DFT results

## OH-terminated α-cristobalite SiO2(101) bearing 4.9 single Si–OH groups per square nanometer, O atom (in C2H7HfO2S; bonded to C and Hf; one of 2 alike) of the adsorbed product of the step O-Hf(OMe)3* + H2S → O-Hf(OMe)2(SH)* + MeOH (earlier: Hf(OMe)4 monomer binds at O-H and loses OMe as MeOH), coverage 0.61 per nm²
r²SCAN+rVV10 results
remark: the product may have lower forms
d_O-C: 1.40 Å
d_O-Hf: 1.88 Å
height h above the top non-H atom of the adsorbate-free slab: 2.5 Å